Crystal	Theory	Bulk modulus B$_{0}$ [GPa]	lab value
face-centered cubic platinum	r²SCAN	274	bulk modulus = 278 GPa (compressibility)